HSE06 on r2SCAN+rVV10 cells predicts that hydrogenated amorphous silicon carbonitride (SiCN:H) with 21% H (remark: the glass is a bond-switching model) has a computed band gap including tail states of 3.91 eV.
HISS predicts that amorphous InTaO_x with In/Ta = 5/1 (atomic ratio) (remark: a learned potential made the glass; not checked against measurements; larger cells give narrower gaps) has a computed band gap including tail states of 3.53 eV.